DFT results

## a-InGaZnO4 (low density, 5.24 g/cc), O atom (bonded to 1 In and 2 Ga at 1.86 to 2.12 Å), defect-free, melt-quenched sample 8
r²SCAN with semicore states results
remark: such values missed their lab check; a learned potential made the glass
C_Q(¹⁷O): 5.30 MHz